Formula; Space group; System; Functional; Remark; Result
cubic Y2O3; Ia-3; Bi on Y's site, charge -3, spin 1/2, on the Y site with 6 O at a mean 2.28 Å, about C1 symmetry, nucleus: O with 3 Y at 2.13 to 2.25 Å, 2.85 Å from the atom with the most spin; hybrid DFT (HSE06); this charge is never the stable one; "isotropic part of the ¹⁷O hyperfine tensor -48.5 MHz; uniaxial hyperfine constant b of the oxygen-17 nucleus (A∥ = a + 2b) -10.2 MHz; ¹⁷O nuclear quadrupole coupling e²Qq/h -1.28 MHz; electric field gradient asymmetry parameter 0.63; site spin magnetisation (Voronoi-cell integration) 0.083 electrons; s contribution to the site's PAW-sphere spin magnetisation 0.006 electrons"
monoclinic HfO2; -; complex of Li at an interstitial site and Ti on the Hf site, charge -1, spin 1, about C1 symmetry, nucleus: O with 2 Hf at 2.00 to 2.08 Å, 1 Li at 2.07 Å and 1 Ti at 2.19 Å, 2.19 Å from the atom with the most spin; PBEsol on HSE06 geometries; -; "isotropic part of the ¹⁷O hyperfine tensor 2.69 MHz; uniaxial hyperfine constant b of the oxygen-17 nucleus (A∥ = a + 2b) -0.78 MHz; ¹⁷O nuclear quadrupole coupling e²Qq/h -0.95 MHz; site spin magnetisation (Voronoi-cell integration) 0.033 electrons"
monoclinic ZrO2; P21/c; La on Zr's site next to a vacancy of O, charge 0, spin 1/2, on the O site with 3 Zr at a mean 2.09 Å, about C1 symmetry, nucleus: O with 3 Zr at 2.09 to 2.16 Å and 1 La at 3.13 Å, 4.63 Å from the atom with the most spin; r2SCAN on HSE06 geometries; in a test radical the isotropic part was over 25% off the all-electron value; "isotropic part of the ¹⁷O hyperfine tensor -7.08 MHz; uniaxial hyperfine constant b of the oxygen-17 nucleus (A∥ = a + 2b) -2.24 MHz"
MgO; Fm-3m; Al on Mg's site next to Ti on Mg's site, charge +1, spin 1, about C2v symmetry, nucleus: O with 5 Mg at 2.05 to 2.11 Å and 1 Ti at 2.17 Å, 2.17 Å from the atom with the most spin, mean of 2 alike; DD-PBE0 on HSE06 geometries; -; "isotropic part of the ¹⁷O hyperfine tensor 0.90 MHz; uniaxial hyperfine constant b of the oxygen-17 nucleus (A∥ = a + 2b) -1.52 MHz; ¹⁷O nuclear quadrupole coupling e²Qq/h 0.27 MHz; site spin magnetisation (Voronoi-cell integration) 0.046 electrons"
hexagonal La2O3; No. 164; Cr on the La site, charge -1, spin 2, about C1 symmetry, nucleus: O with 3 La at 2.27 to 2.34 Å, 3.29 Å from the atom with the most spin; r2SCAN on HSE06 geometries; in a test radical the isotropic part was over 25% off the all-electron value; "isotropic part of the ¹⁷O hyperfine tensor -1.92 MHz; uniaxial hyperfine constant b of the oxygen-17 nucleus (A∥ = a + 2b) -0.51 MHz"
theta-Al2O3; -; complex of an O monovacancy and Ga on the Al site, charge +1, spin 1/2, on the Al site with 4 O at a mean 1.77 Å and the O site with 3 Al at a mean 1.83 Å, about Cs symmetry, nucleus: O with 1 Ga at 1.87 Å and 3 Al at 1.92 to 1.97 Å, 1.87 Å from the atom with the most spin; DD-PBE0 on HSE06 geometries; this charge is never the stable one; "isotropic part of the ¹⁷O hyperfine tensor -21.2 MHz; uniaxial hyperfine constant b of the oxygen-17 nucleus (A∥ = a + 2b) -6.01 MHz; ¹⁷O nuclear quadrupole coupling e²Qq/h -2.81 MHz; site spin magnetisation (Voronoi-cell integration) 0.033 electrons"
hafnium zirconium oxide HfZrO4; No. 7; Rh on the Hf site, polar orthorhombic phase, Hf and Zr in alternate (001) planes, charge -2, spin 1/2, about C1 symmetry, nucleus: O with 1 Hf at 2.13 Å, 1 Rh at 2.13 Å and 2 Zr at 2.15 to 2.22 Å, 2.13 Å from the atom with the most spin; DD-PBE0 on HSE06 geometries; -; "isotropic part of the ¹⁷O hyperfine tensor -10.4 MHz; uniaxial hyperfine constant b of the oxygen-17 nucleus (A∥ = a + 2b) -1.71 MHz; ¹⁷O nuclear quadrupole coupling e²Qq/h -1.89 MHz; site spin magnetisation (Voronoi-cell integration) 0.005 electrons"
indium gallium zinc oxide InGaZnO4; No. 10; W on the In site, Ga and Zn ordered in rows, charge +2, spin 1/2, on the In site with 6 O at a mean 2.19 Å, about Ci symmetry, nucleus: O with 1 Ga at 1.97 Å and 3 In at 2.17 to 2.27 Å, 3.95 Å from the atom with the most spin, mean of 2 alike; PBEsol on HSE06 geometries; sensitive to the k-mesh; "isotropic part of the ¹⁷O hyperfine tensor -16.5 MHz; uniaxial hyperfine constant b of the oxygen-17 nucleus (A∥ = a + 2b) -1.66 MHz; ¹⁷O nuclear quadrupole coupling e²Qq/h -1.59 MHz; site spin magnetisation (Voronoi-cell integration) 0.011 electrons"
alpha-quartz SiO2; P3221; Ge on Si's site next to Zr on Si's site, charge -1, spin 1/2, about C1 symmetry, nucleus: O with 1 Si at 1.61 Å, 1 Ge at 1.95 Å and 1 Zr at 2.57 Å, 1.95 Å from the atom with the most spin; hybrid DFT (HSE06); a lower, rearranged state exists; "isotropic part of the ¹⁷O hyperfine tensor -132 MHz; uniaxial hyperfine constant b of the oxygen-17 nucleus (A∥ = a + 2b) -24.4 MHz; ¹⁷O nuclear quadrupole coupling e²Qq/h 3.94 MHz; electric field gradient asymmetry parameter 0.82; site spin magnetisation (Voronoi-cell integration) 0.156 electrons; s contribution to the site's PAW-sphere spin magnetisation 0.015 electrons"
beta-Ga2O3; C2/m; Fe on Ga's site next to interstitial H, charge 0, spin 2, on the Ga site with 6 O at a mean 2.00 Å, about C1 symmetry, nucleus: O with 2 Ga at 1.81 to 1.82 Å and 1 Fe at 1.99 Å, 1.99 Å from the atom with the most spin; DD-PBE0 on HSE06 geometries; -; "isotropic part of the ¹⁷O hyperfine tensor -12.3 MHz; uniaxial hyperfine constant b of the oxygen-17 nucleus (A∥ = a + 2b) -1.06 MHz; ¹⁷O nuclear quadrupole coupling e²Qq/h 5.95 MHz; site spin magnetisation (Voronoi-cell integration) 0.060 electrons"
zircon (ZrSiO4); -; complex of Y on the Zr site and F on the O site, charge +1, spin 1/2, about C1 symmetry, nucleus: O with 1 Si at 1.67 Å, 1 Zr at 2.20 Å and 1 Y at 2.62 Å, with the most spin; DD-PBE0 on HSE06 geometries; -; "isotropic part of the ¹⁷O hyperfine tensor -53.6 MHz; uniaxial hyperfine constant b of the oxygen-17 nucleus (A∥ = a + 2b) -91.3 MHz; ¹⁷O nuclear quadrupole coupling e²Qq/h -9.89 MHz; site spin magnetisation (Voronoi-cell integration) 0.578 electrons"
bixbyite In2O3; No. 206; N on the O site, charge +2, spin 1/2, about C1 symmetry, nucleus: O with 4 In at 2.09 to 2.29 Å, 3.23 Å from the atom with the most spin; r2SCAN on HSE06 geometries; in a test radical the isotropic part was over 25% off the all-electron value; "isotropic part of the ¹⁷O hyperfine tensor -7.89 MHz; uniaxial hyperfine constant b of the oxygen-17 nucleus (A∥ = a + 2b) -4.97 MHz"
tetragonal SrTiO3; I4/mcm; Al on Ti's site next to F on O's site, charge +1, spin 1/2, on the O site with 4 Sr and 2 Ti at a mean 2.49 Å, about C1 symmetry, nucleus: O with 2 Ti at 1.93 to 1.99 Å and 2 Sr at 2.65 to 2.66 Å, 2.83 Å from the atom with the most spin; DD-PBE0 on HSE06 geometries; some of the distortion may be the host's own; "isotropic part of the ¹⁷O hyperfine tensor -5.09 MHz; uniaxial hyperfine constant b of the oxygen-17 nucleus (A∥ = a + 2b) -5.64 MHz; ¹⁷O nuclear quadrupole coupling e²Qq/h -1.19 MHz; site spin magnetisation (Voronoi-cell integration) 0.033 electrons"
rutile GeO2; -; Co on the Ge site, charge 0, spin 1/2, about D2h symmetry, nucleus: O with 1 Co at 1.87 Å and 2 Ge at 1.89 Å, 1.87 Å from the atom with the most spin, mean of 2 alike; DD-PBE0 on HSE06 geometries; -; "isotropic part of the ¹⁷O hyperfine tensor -1.78 MHz; uniaxial hyperfine constant b of the oxygen-17 nucleus (A∥ = a + 2b) -10.7 MHz; ¹⁷O nuclear quadrupole coupling e²Qq/h 8.17 MHz; site spin magnetisation (Voronoi-cell integration) 0.024 electrons"
anatase TiO2; -; complex of H at an interstitial site and Al on the Ti site, charge +1, spin 1/2, about Cs symmetry, nucleus: O with 1 Al at 1.92 Å and 2 Ti at 2.08 to 2.35 Å, with the most spin; hybrid DFT (HSE06); a lower, rearranged state exists; "isotropic part of the ¹⁷O hyperfine tensor -52.2 MHz; uniaxial hyperfine constant b of the oxygen-17 nucleus (A∥ = a + 2b) -130 MHz; ¹⁷O nuclear quadrupole coupling e²Qq/h -14.2 MHz; electric field gradient asymmetry parameter 0.25; site spin magnetisation (Voronoi-cell integration) 0.882 electrons; s contribution to the site's PAW-sphere spin magnetisation 0.013 electrons"
HfSiO4; I41/amd; F on O's site next to Si on Hf's site, charge +2, spin 1/2, about C1 symmetry, nucleus: O with 1 Si at 1.64 Å and 2 Hf at 2.15 to 2.23 Å, 2.55 Å from the atom with the most spin; PBEsol on HSE06 geometries; -; "isotropic part of the ¹⁷O hyperfine tensor -10.4 MHz; uniaxial hyperfine constant b of the oxygen-17 nucleus (A∥ = a + 2b) -18.8 MHz; site spin magnetisation (Voronoi-cell integration) 0.118 electrons"